DFT results

* CeNpBr$_6$ (cerium neptunium bromide) (C2/m): HSE theoretical minimum vertical gap between the valence and conduction bands 3.38 eV